Computed values

(110)-oriented cubic CaCu₃Mn₂Ru₂O₁₂ surface [Pn3̄], slab: large
functional: learned potential, on a structure that it relaxed and DFT didn't
E_ads of NH₃ (MLIP energy and geometry, no DFT relaxation): -1.83 eV